At the r²SCAN level, monoclinic Rb2KInBr4 [P2/m] (+2% strain along the [001] axis, no transverse cell relaxation) shows an elastic strain energy of 1.160 meV per atom and a uniaxial normal stress (compression negative) of 0.469 GPa.
According to GGA-PBEsol, orthorhombic PbSnSeS [Pmm2] (ε_biax = +1% in the (100) plane) has an elastic strain energy of 1.528 meV per atom and an average in-plane stress (tensile positive) of 0.923 GPa.
At the MACE-MPA-0 (machine-learned potential) level, trigonal LiTlS [P3m1] (shear strain of +3.38% between the [0001] and [1-100] directions) shows an elastic strain energy of 0.360 meV per atom and a shear stress of 0.148 GPa.
At the r²SCAN level, rhombohedral InB4NAs4 [R3m] (ε_biax = +1.2% in the (10-10) plane) shows an elastic strain energy of 4.137 meV per atom and an average in-plane stress (tensile positive) of 3.800 GPa.
At the SevenNet-l3i5+D3(BJ) (machine-learned potential) level, trigonal diarsenic triselenide [P-3m1] ((0001) biaxial strain, ε∥ = +2.4%, ε⊥ = 0) shows an elastic strain energy of 8.387 meV per atom and an average in-plane stress (tensile positive) of 2.292 GPa.
At the GGA-PBEsol level, rhombohedral Ag2PtF6 [R-3] (shear strain of +1.5% between the [1-100] and [0001] directions) shows an elastic strain energy of 0.065 meV per atom and a shear stress of 0.096 GPa.
According to optB88-vdW, orthorhombic palladium(IV) fluoride [Fdd2] (ε_biax = +2.4% in the (001) plane) has an elastic strain energy of 4.457 meV per atom and an average in-plane stress (tensile positive) of 2.372 GPa.
According to GGA-PBEsol, monoclinic Ba2PbSnSe3S [Pm] (uniaxial [001] strain of -1%) has an elastic strain energy of 0.250 meV per atom and a uniaxial normal stress (compression negative) of -0.270 GPa.
According to GFN1-xTB (tight binding), tetragonal ordered Sn0.25Si0.25Ge0.5 [P-4m2] ((001) biaxial strain, ε∥ = -2.25%, ε⊥ = 0) has an elastic strain energy of 13.36 meV per atom and an average in-plane stress (tensile positive) of -3.947 GPa.
According to r2SCAN+D3(BJ), LiVF6 [C2/m] (+2.4% uniaxial strain along [001]) has an elastic strain energy of 0.694 meV per atom and a uniaxial normal stress (compression negative) of 0.740 GPa.
According to GGA-PBEsol, cubic LiZrPtIn [F-43m] ((001) biaxial strain, ε∥ = +2%, ε⊥ = 0) has an elastic strain energy of 11.47 meV per atom and an average in-plane stress (tensile positive) of 5.315 GPa.
According to r²SCAN, B20 RuGe (ε_biax = +2.25% in the (111) plane) has an elastic strain energy of 16.89 meV per atom and an average in-plane stress (tensile positive) of 8.058 GPa.